DFT results

Calculations on MnC2H3PO6·2H2O (No. 14) with r2SCAN+U+rVV10 (remark: the magnetic order is undecided) yield a largest atomic moment of 4.18 μB, a magnetisation of 0.00 T and a lead of parallel spins over the best other order of 0.0 meV per magnetic atom.